HfSn2PtS8 [P3m1] / LDA / formation energy from the elements -0.81 eV atom⁻¹
monoclinic CdHg2S3 [No. 9] / MS2 (remark: doubtful: it includes the strain energy of another functional's geometry) / formation energy from the elements -0.33 eV atom⁻¹